| crystal | functional | remark | result |
|---|---|---|---|
| Zn(0001) on SrMoO4(001) (scheelite structure) | r2SCAN+rVV10 | - | equilibrium interfacial distance d_0 2.62 Å |
| hexagonal Mg(0001)/hexagonal PbI₂(0001) [4H polytype] junction | r2SCAN+rVV10 | this method failed a lab check: work of separation | work of separation 0.200 J m-2 |
| cubic Ir(111)/hexagonal MoTe₂(0001) junction | r2SCAN+rVV10 | - | closest atomic contact across the interface 2.62 Å; interface dipole potential 1.26 eV |
| tetragonal Fe₂B(211)/tetragonal CuMnAs(001) junction | r2SCAN+rVV10 | - | work of separation 3.74 J m-2; closest atomic contact across the interface 2.10 Å; junction contact potential 0.0851 eV |
| ScSi contact to InAlAs₂(110) | r2SCAN with HSE06 band edges | this method failed a lab check: a barrier's change between two contacts on one III–V crystal; this method failed a lab check: a barrier's change between two nitrides or other such compounds on Si or Ge | Schottky barrier to the conduction band 0.266 eV; Schottky barrier to the valence band 1.09 eV |
| film of tetragonal CaHI(001) on cubic PbSe(100) | r2SCAN+rVV10 with HSE06 band edges | - | valence band offset (CaHI relative to PbSe) -2.09 eV; conduction band offset (CaHI relative to PbSe) 1.51 eV |
| monolayer WSeTe stacked on monolayer WTe₂ | r2SCAN+rVV10 | - | binding energy E_b 17.4 meV/Å^2; interlayer distance d 3.91 Å; interface dipole energy -0.0373 eV |
| Fd-3m Ca2Ta2O7(100) on Cmc21 Ca3Ti2O7(100) | r2SCAN+rVV10 with HSE06 band edges | - | valence band offset (Ca₂Ta₂O₇ relative to Ca₃Ti₂O₇) 0.313 eV; conduction band offset (Ca₂Ta₂O₇ relative to Ca₃Ti₂O₇) -0.00746 eV |